Simulation summary

Q: What does r²SCAN with independent particles and HSE06's gap give for orthorhombic Ba1 Cu1 Sb1 Te3 (Pmn21, #31)?
A: The maximum theoretical power conversion efficiency (PCE) of a solar absorber layer 50 nm thick is 11.1 %.

Task: estimate the r²SCAN with independent particles and HSE06's gap result for InTeI (P21/c).
Answer: maximum theoretical power conversion efficiency (PCE) of a solar absorber layer 50 nm thick 8.9 %